Calculated properties

interstitial H near the Si₄O₅N₂/Si(001) interface, 8.2 Å deep on the Si side of interface 2, 2 Si bonds for q = +1, 1 Si bonds for q = -1, E_F = E_VBM(Si), μ from H₂ molecules
functional: HISS
remark: one site in one model; its depth differs with its charge; not checked against measurements
formation energy of the -1 charge state: 2.83 eV

a-InZnO (In:Zn = 5:1), In atom (bonded to 6 O; 3.90 Å from the defect) at interstitial H (charge -1; as H on metal; nearest metals In at 1.8 Å, In at 1.9 Å, Zn at 2.2 Å, Zn at 3.5 Å and In at 3.5 Å)
functional: HSE06 on r2SCAN geometries
remark: such values missed their lab check, which had only other elements; a learned potential made the glass; usually not the lowest form at this charge
¹¹⁵In nuclear quadrupole coupling constant (C_Q): 317 MHz

a-As₂Se₃, one H2O molecule, at the bottleneck of one simulation cell, centered 2.07 Å from the nearest atom of the unperturbed glass, shortest guest–host contact H···Se 2.15 Å
functional: r2SCAN on r2SCAN+rVV10 geometries
remark: not checked against measurements; a learned potential made the glass; one of the path's saddles is unconfirmed, so the barrier may be too low; a lower path may be missing
activation energy of permeability (peak of the lowest-barrier path across the glass, gas-phase reference): 0.62 eV
energy barrier for diffusion along the easiest path through the glass (highest point minus lowest-energy site): 0.94 eV

clean Ge(001)-(2×1) apart from the reaction site, reaction Al(CH3)2* → AlCH3* + CH3* (decomposition of an adsorbed fragment; the group's CH3 moves to a surface Ge atom that is three or more bonds from its site, and its Al atom bonds to a surface Ge atom that is bonded to its site) at neighbouring atoms of two dimers in one row (Ge-Al(CH3)2 and Ge-CH3), cell cross-section 2.56 nm² parallel to the surface
functional: HSE06-D3(BJ)//r2SCAN+rVV10
remark: r2SCAN+rVV10 missed its lab check on barriers; a higher saddle may lie on the way; may be too high, as neighbouring dimers tilt alike at a saddle; the surface rearranged as it relaxed
activation barrier from an intermediate: 0.74 eV
E_a,rev (from an intermediate): 0.83 eV

amorphous Ga-Zn oxide (Ga:Zn = 2:1), O atom (bonded to 2 Ga and 2 Zn; 2.74 Å from the defect) at an O vacancy holding one H (charge +1; as H on metal; the missing O was bonded to 2 Ga and 1 Zn; nearest metals Ga at 1.7 Å, Zn at 2.0 Å, Ga at 2.5 Å, Zn at 2.9 Å and Ga at 3.1 Å)
functional: LAK on r2SCAN geometries
remark: such values missed their lab check; a learned potential made the glass; includes a lasting rearrangement of the glass
¹⁷O C_Q: -3.87 MHz

diamond(100)-(2×1), with one H on each dimer atom, after adsorbing 4.0 HCl per nm², 1.01 nm² cell
functional: r2SCAN+rVV10
remark: a rebuilt layer, which a real surface needn't reach; from a provisional projection
mean H-C ICOHP for added H bonded to 1 C: -9.25 eV
mean H-C bond order (ICOBI) for added H bonded to 1 C: 0.90

HfSSe-on-HfS₂ bilayer, with the HfSSe layer ordered S-Hf-Se upward, going from AbC AbC to AbC BcA stacking by sliding, bottom-up stacking notation, uppercase anions, strained into a commensurate 1×1 cell
functional: r2SCAN+rVV10
remark: not checked against measurements
cell parameter a: 3.656 Å
biaxial lattice strain on HfS₂: 0.80 %
biaxial lattice strain of the HfSSe layer (S-Hf-Se upward from the bottom): -0.83 %
size of the electrostatic potential jump across an isolated HfSSe layer strained to this lattice: 0.040 V
change in the vacuum-to-vacuum electric potential difference, top minus bottom: -4.7 mV
half the magnitude of the change in 2D out-of-plane polarization on switching: 0.021 pC/m

MgO, Ti–vacancy defect pair (TiMg–VMg), charge -1, spin 1/2, about Cs symmetry, nucleus: O with 5 Mg at 2.11 to 2.16 Å and 1 Ti at 2.14 Å, 2.14 Å from the atom with the most spin
functional: r2SCAN on HSE06 geometries
remark: in a test radical the isotropic part was over 25% off the all-electron value
isotropic ¹⁷O HFCC: 0.45 MHz
anisotropic ¹⁷O hyperfine coupling constant b (A∥ = a + 2b): -0.79 MHz

α-cristobalite SiO2(101) with 4.9 single silanols per nm², band of the Si-O stretch of OH bonded to Si (the higher in wavenumber of 2 such; one mode per cell) at the reacting site after the step O-Hf(C5H5)2Cl* + H2O → O-Hf(C5H5)2(OH)* + HCl (earlier: HfCp2Cl2 binds at O-H and loses Cl as HCl), 1.6 nm² cell
functional: rev-vdW-DF2
remark: the product may have lower forms
average length of the stretching bonds: 1.614 Å

amorphous 3:1:2 indium-gallium-zinc oxide, In atom (bonded to 5 O and 1 H; to 6 O without the defect; 2.02 Å from the defect) at an O vacancy holding two H (charge 0; as two H on metals; the missing O was bonded to 2 In, 1 Ga and 1 Zn; nearest metals In at 2.0 Å, In at 2.2 Å, Ga at 2.3 Å, Zn at 2.8 Å and Ga at 3.3 Å)
functional: r2SCAN meta-GGA
remark: such values missed their lab check, which had only other elements; a learned potential made the glass; includes a lasting rearrangement of the glass; the sign means little, as η is near 1
¹¹⁵In nuclear quadrupole coupling constant (C_Q): -181 MHz
asymmetry parameter η of the electric field gradient tensor: 0.93

wurtzite ZnO alloyed with Be at 8.33% of the cation sites, film orientation (0001), +3% biaxial strain, Zn₄₄Be₄O₄₈ simulation cell, one quasi-random structure
functional: DFT-LDA
remark: not checked against measurements
longitudinal bulk acoustic wave velocity along the c axis, open circuit: 6.23 km s⁻¹

Br-exchanged β-Si₃N₄(101̄0) (initially 4.5 NH₂ and 4.5 NH per nm², 3.0 NH₂ per nm² replaced by Br), reaction NH2(surface) + HBr(g) → Br(surface) + NH3(g), simulation cell with a 1.32 nm² cross-section parallel to the surface
functional: rev-vdW-DF2//r2SCAN+rVV10
remark: not checked against measurements
mean reaction energy between zero coverage and this coverage: -0.07 eV
mean ΔE_rxn from 1.5 nm⁻² up to this coverage: 0.02 eV

a-SnO₂ with interstitial H, simulation cell of 156 atoms, sample ID 2
functional: HISS
remark: a learned potential made the glass; not checked against measurements
depth of the (+1/-1) level below the conduction band edge with each charge state at its most stable site and only the hydride counted at -1: -0.97 eV
trap depth below E_C of the (+1/-1) level, with the energetically preferred site taken for each charge: -0.37 eV

shorted capacitor of wurtzite Al0.67Sc0.33N (0001) on Al(111) and under Ru(0001), 8 cation planes thick, ordered alloy with zigzag chains of the rarer cation, fcc Al and hcp Ru strained to fit the film, abrupt single-domain model, polarized toward the top interface
functional: HSE06 band edges on the r2SCAN+rVV10 line-up
remark: this method missed its lab check; an electrode reconstructed
electron barrier Φ_e at the interface with negative bound polarization charge: 1.44 eV
electron injection barrier at the electrode to which the polarization points: 2.18 eV
hole Schottky barrier height with polarization pointing away from the interface: 2.92 eV
hole Schottky barrier height with polarization pointing toward the interface: 2.17 eV

amorphous 2:1:3 indium-gallium-zinc oxide, O atom (bonded to 1 In and 3 Zn at 1.90 to 2.19 Å), non-defective cell, melt-quench realization 5
functional: LAK on r2SCAN geometries
remark: such values missed their lab check; a learned potential made the glass
¹⁷O C_Q: 3.56 MHz

H₂O₂* → OOH* + H* on Ir(111) precovered with 7.8 Cl/nm², 1.03 nm² of surface per periodic cell
functional: rev-vdW-DF2
remark: the layer rearranges into a higher form than its reference, and a lower one may exist; the search may have missed a lower arrangement of the layer; a reactant or product has no intact minimum
breaking O-H bond distance at the TS: 1.50 Å
ν_imag of the transition state (magnitude, slab frozen): 329 cm^-1
net charge on the adsorbate at the saddle point (Bader partitioning): -0.15 e
ZPVE correction to the forward barrier height: -0.17 eV

ordered In₀.₂₅Al₀.₇₅P [P4̄3m], Nb atom occupying an In lattice site (NbIn), ordered phase of the alloy
functional: G₀W₀@r2SCAN + r2SCAN relaxation energies
remark: less sure for a partly filled d or f shell; the host's gap may be too narrow; not converged with the cell's size; not checked against measurements
(+/2+) double donor level above the valence band: 0.61 eV

a shorted capacitor of polar (Pca21) Hf0.5Zr0.5O2 (111) between Ir(111) electrodes, 6 cation planes thick, ordered alloy, fcc Ir strained to fit the film, abrupt single-domain model, polarization counted from cubic fluorite, with 1/2 O removed and 1/2 N added for each outermost cation at its top interface, polarized toward the top interface
functional: TASK on r2SCAN+rVV10 geometries
remark: not checked against measurements
out-of-plane internal field E_int in the film (positive if parallel to the polarization): -2.8 MV/cm

Zr [P6₃/mmc], vacancy-mediated migration of Pt, on the Zr sublattice, in a pair with one Zr vacancy
functional: optB86b-vdW on r2SCAN geometries
remark: the same calculation in r2SCAN missed its lab check on differences between solutes
diffusion activation energy at the equilibrium vacancy concentration: 2.94 eV
activation energy of diffusion at a fixed vacancy concentration: 0.77 eV

gaseous WHCl5, name: pentachlorohydridotungsten
functional: binary-encounter-Bethe (BEB) theory on G0W0 levels//ωB97X-D3(BJ)
remark: not checked against measurements
maximum of the total ionization cross section σ_ion(E) for electron collisions: 22.5 Å²
electron energy at the peak of the ionisation cross section: 68 eV

ordered Hf₀.₅Zr₀.₅O₂ [Pc], La–Ta defect pair (LaZr–TaHf), ordered alloy, lowest-energy configuration for each charge state
functional: r2SCAN meta-GGA
remark: not checked against measurements
minimum principal component of the elastic dipole tensor for q = 0 (positive = expansive): 11.0 eV
intermediate eigenvalue of the elastic dipole tensor in charge state 0 (positive for lattice expansion): 12.1 eV
highest principal component of the elastic dipole tensor, P_max (charge state 0, positive for expansion of the host): 18.8 eV

Mo₃Si [Pm3̄n], vacancy-mediated migration of Nb, on the Mo sublattice, in a pair with one Mo vacancy
functional: RPBE on r2SCAN geometries
remark: the same calculation in r2SCAN missed its lab check
activation energy of diffusion at a fixed vacancy concentration: 3.00 eV

fluorine substituting for oxygen in amorphous indium gallium zinc oxide (In:Ga:Zn = 1:3:2), net charge +1, twofold-coordinated fluoride, Ga–F = 1.84 Å, In–F = 2.42 Å
functional: r2SCAN meta-GGA
remark: a learned potential made the glass; it settled at another place or with other bonds
maximum harmonic wavenumber ν̃_max of the defect atoms, host held fixed: 507 cm^-1
Bader effective charge of that F: -0.80 e

Ag in place of one Ni atom in the top plane of the ferromagnetic Ni(111) surface
functional: RPBE on rescaled rev-vdW-DF2 geometries
remark: the same calculation in rev-vdW-DF2 missed its lab check on pure metals
Ag-on-Ni substitutional formation energy E_form with chemical potentials from the elemental solids (Ni ferromagnetic): 0.10 eV
E_seg (vs. equivalent site 4.0 Å deep, negative when this site is preferred): -1.07 eV

product complex (PC) for the abstraction WCl₆(g) + GeH₃(g) → WCl₅(g) + GeH₃Cl(g), total electron spin 1/2
functional: ωB97X-D3(BJ)
S_rel (298 K, 1 bar, separated reactants as zero): -124.5 J/(mol K)
sum of Hirshfeld atomic charges Σq over the fragment from reactant 1: -0.25 e
excess of spin-up over spin-down electrons on the first reactant's atoms: 0.99

CuCl(110), reaction Cu(NMe3)2* + Cl* → Cu vacancy + CuCl(NMe3)2(g) at a top Cu atom (originally bonded to 3 Cl), 1.60 nm² cell
functional: rev-vdW-DF2//r2SCAN+rVV10
remark: not checked against measurements; the whole slab distorted, so it may not be the real surface
energy required for desorption of the etch product: 1.91 eV

amorphous In₂O₃, O atom (bonded to 3 In at 2.04 to 2.17 Å) (the higher in coupling of 2 such), non-defective cell, melt-quench realization 7
functional: r2SCAN with semicore states
remark: such values missed their lab check; a learned potential made the glass
¹⁷O C_Q: 5.54 MHz

AlN, Y–N defect pair (Y_Al–Nᵢ), charge 0, spin 1/2, about Cs symmetry, nucleus: N with 4 Al at 1.85 to 1.91 Å, 2.72 Å from the atom with the most spin, mean of 2 alike
functional: HSE06 hybrid DFT
isotropic ¹⁴N hfcc: 1.47 MHz
dipolar hyperfine coupling T of ¹⁴N (A∥ = A_iso + 2T): 0.67 MHz
¹⁴N nuclear quadrupole coupling constant: -0.71 MHz
η_Q: 0.46
∫(ρ↑ − ρ↓) dV over the atom's Voronoi cell: 0.010 electrons
l = 0 projected spin population in the atom's PAW sphere: 0.001 electrons

GaN(0001):Cl (3 Cl per 4 top Ga), etch step *GaCl + *N + HF(g) + HF(g) → *GaCl-F + *N-H + HF(g), where F is shared with Ga and Ga (HF splitting its H-F bond over GaCl and N, with a second HF as the proton's relay), initial N site coordination: 4 Ga at 1.93/1.94/1.95/1.98 Å, A_cell = 1.05 nm²
functional: rev-vdW-DF2//r2SCAN+rVV10
remark: not checked against measurements; a higher saddle may lie on the way; other bonds change too; the polar slab has an unscreened field; the saddle covers only a later part of the step
activation energy from the adsorbed state: 1.84 eV
transition-state energy relative to the separated reactants: 1.13 eV
overall energy barrier, desorption included (largest energy rise from any state to any later state): 1.84 eV

Ni2Al3 [P-3m1], In migration by the vacancy mechanism, on Al's site, paired with a vacancy of Al
functional: r2SCAN meta-GGA
remark: in the lowest pair an atom of Ni has filled the Al vacancy and left its own site empty
Bader charge of In in the lowest-energy configuration: 0.10 e
In magnetic moment in the lowest-energy configuration: 0 μ_B
ΔV_rel (ground state): -2.3 Å3
nearest indium-nickel separation in the lowest-energy state: 2.59 Å
nearest indium-aluminum separation in the lowest-energy state: 2.82 Å

amorphous InGaZnO4 with 6.9 OH per nm², band of the In-O stretch of OH bonded to Ga and In (mixed with the Ga-O stretch of OH bonded to Ga and In; one mode per cell) at the reacting site before the step O-H* + O-AlMe2* → (O)2AlMe* + CH4 (earlier: AlMe3 monomer binds at O-H and loses Me as CH4), 1.2 nm² cell
functional: r2SCAN+rVV10
remark: such values missed their lab check in r2SCAN+rVV10; one small patch, and a learned potential made the glass; noisy force constants; less sure, as it couples to atoms that were held
band position (harmonic approximation): 464 cm^-1
harmonic wavenumber after deuteration (H → D): 415 cm^-1

rutile TiO₂, Os atom occupying a Ti lattice site (OsTi), μ_tot(q = +2) = 2 μB, μ_tot(q = +1) = 3 μB
functional: DD-r2SCAN
remark: depends on the cell's size; such barriers missed their lab check, and real ones can be far lower
classical electron capture barrier at charge +2 from the configuration coordinate diagram: 0.54 eV
E_b (Marcus), electron capture, q = +2: 0.60 eV